First-principles data

Formula & Symmetry & Functional & dν/dP of the highest-wavenumber mode [cm-1/GPa] & Gruneisen parameter of the highest phonon mode & Minimum mode Grüneisen parameter γ_min (ω ≥ 50 cm-1) & Incompressibility [GPa] \\
\hline
Ba4MgSi2N6 & Fddd & r2SCAN & 7.0 & 0.65 & -0.5 & 80 \\